First-principles data

[r2SCAN] La3Pd2Sn3 in Cmcm, (170) surface: E_vac − EF = 3.01 eV
[r2SCAN] ScHf2Sb in P4_2/mmc, tetragonal: G-modulus = 36 GPa, Young modulus = 97 GPa